Calculations on MgTaVO6 (Amm2) with MACE-MPA-0+D3(BJ) (machine-learned potential) yield an arithmetic mean of the Voigt and Reuss shear moduli of 18.42 GPa, a Hill-averaged Young's modulus of 50.33 GPa, a highest zone-center phonon frequency of the computed cell of 940.5 cm^-1, a ΔH_mix relative to MgV2O6 (Amm2) and MgTa2O6 (Amm2) of 13.37 meV per atom, a Hill-averaged Poisson ratio of 0.366 and an isotropic aggregate V_P of 4.665 km s⁻¹.

Calculations on a film with its surfaces parallel to the (001) planes of PbSe (about 9 Å thick, with Ge for the outermost Pb) with PBEsol yield a mean nearest-neighbour distance of 2.800 Å, a thickness between the outermost atoms of 5.858 Å and a distance from a substituted site to the nearest host atom in the film of 2.671 Å.

With HSE06@PBE, we obtain for the (10-10) surface of LuF3 (P-3m1) (6.7 Å film) a calculated VBM–CBM gap of 9.54 eV.

Calculations on orthorhombic MoRe2O9 (Cmmm) with MACE-MPA-0 (machine-learned potential) yield a volume of 15.3 Å³/atom.

Calculations on the (11-20) surface of wurtzite AlN (P63mc) (7.8 Å film) with PBEsol yield a calculated VBM–CBM gap of 2.75 eV. As measured, bulk AlN (P63mc) has a band gap of 5.9 eV.

Calculations on orthorhombic WCrLa4O12 (Amm2) with PBEsol yield a formation energy per atom of -2.90 eV per atom.

With r²SCAN+rVV10, we obtain for I_Se (next to 3 Hf) in hexagonal HfTaSe4 (P-6m2) (1 in 16) a near-Fermi-level density of states (DOS, window half-width ≈ 0.4 eV) of 0.499 states/eV per atom.

With PBE, we obtain for a (100) slab of tetragonal Ni2LaAs2 (P4/nmm) (8.5 Å film) a mean nearest-neighbour distance of 2.485 Å, a geometric slab thickness excluding atomic radii of 6.976 Å and a shortest interatomic contact of 2.344 Å.

Calculations on a (100) slab of tetragonal SnMg2SiN4 (I-4) (11.8 Å film) with PBEsol yield a mean nearest-neighbour distance of 1.868 Å, a geometric slab thickness excluding atomic radii of 10.87 Å and a shortest interatomic contact of 1.726 Å.

Calculations on tetragonal Zr2CaBaO6 (P4/mmm) with SevenNet-l3i5 (machine-learned potential) yield a volume of 14.9 Å³/atom.

With B3LYP, we obtain for V_Ti^× (site 1 of 5) in triclinic Ti5La4Te3O24 (P1) (36-atom cell) a calculated width of the largest electronic gap close to E_F of 1.484 eV, a calculated electronic gap between occupied and empty levels of 0.926 eV, a cell spin magnetic moment of 2 Bohr magnetons and a largest local spin magnetic moment μ_spin of 0.739 Bohr magnetons.

With PBEsol, we obtain for monoclinic AlGa2BP4 (Cm) a lattice parameter a of 12.20 Å, a cell parameter along the b axis of 3.665 Å, a lattice constant c of 6.455 Å, a calculated density of 3.511 g/cc, a mean nearest-neighbour distance of 2.166 Å and a conventional unit cell angle β of 99.42 deg.